First-principles data

compound & space group & case & theory & vacuum work function [eV] \\
\hline
ScTiRu2 & Fm-3m & (111) surface, ending in half a plane of Sc over Ru & DFT-r2SCAN & 3.55 \\
C14 YOs$_2$ & P6$_3$/mmc & (10-10) surface plane, top layer Y$_2$Os, then 2 Os & DFT-r2SCAN & 3.12 \\